Au(111) under 1.5% of biaxial compression was studied in r2SCAN+rVV10, where its d-band center εd (top-layer Au, vs. EF) equals -3.74 eV.